Computed values

Compound	Space group	Functional	Remark	Surface energy [J/m²]
(104)-oriented BaMn2Ge2 surface	No. 139	r²SCAN	-	0.86
(20-1)-oriented NaV3O7 surface	No. 5	r²SCAN	may be polar	0.78